| formula | case | method | remark | V contribution to the conduction band minimum [%] | CBM exchange splitting ΔE_ex (minority − majority) [eV] |
|---|---|---|---|---|---|
| ZnO (hexagonal, P63mc) with 2.78% V occupancy on the Zn site (1.2×10²¹ cm⁻³) | periodically repeated neutral dopants, lattice constants fixed at the undoped r2SCAN values, no SOC | LAK on r2SCAN geometries | not checked against measurements | 1.0 | 0.015 |